Rh4Cu5 (I4/mmm) was studied in r²SCAN, where its mean density of states in a window of roughly ±0.4 eV centred on EF equals 1.044 states/eV per atom.

Al substituting for Zn in NbPt9Zn2 (P4/mmm) (1 in 4) was studied in r²SCAN, where its mean density of states in a window of roughly ±0.4 eV centred on EF equals 0.537 states/eV per atom.

Within HSE06, the (11-20) surface of Ni-Pt compound NiPt (P3m1) (film 4.0 angstroms in thickness) is found to have an E_vac − EF of 4.5 eV.

A neutral Fe vacancy (site 1 of 3) in Sr4RuFe3O12 (P4/mmm) (40-atom cell) was studied in optPBE-vdW (remark: doubtful: the cells may be in different spin or electronic states, so their differences needn't come from the stated change), where its mean density of states in a window of roughly ±0.4 eV centred on EF equals 0.368 states/eV per atom, its spin polarization near EF equals 28.68 % and its cell spin magnetic moment equals 21.25 μB.

Within HSE06, the lanthanum yttrium oxide LaYO4 (Cm) is found to have a calculated smallest valence-to-conduction band gap at the same k-point of 5.587 eV.

The (101) surface of ZrTiSn (P4/nmm) (10.6 Å film) was studied in r2SCAN+SOC, where its calculated energy gap equals 0.0 eV.

V_Bi[0] in palladium bismuth selenide Pd5BiSe (P4/mmm) (28-site supercell) was studied in TM (remark: doubtful: the average over energy may be far from the value at the Fermi level itself, and can even change the other way), where its mean density of states in a window of roughly ±0.4 eV centred on EF equals 0.604 states/eV per atom.

Sb_Sn in Rh-Sn compound Rh7Sn (Fm-3m) (site fraction 1/4) was studied in PET-OMat-S (machine-learned potential), where its substitutional energy equals 0.1 eV.